First-principles data

tetragonal BeZn3O4 in I-42m
functional: DFT (PBEsol)
a: 4.378 Å
unit-cell parameter c: 8.636 Å
density: 5.399 g/cm3
average nearest-neighbor distance: 1.780 Å

orthorhombic Sn2S3Se in Pmc2_1, +2.4% [010] uniaxial strain
functional: DFT (LDA)
remark: doubtful
hole effective mass mh* harmonically averaged over directions: 0.561 mₑ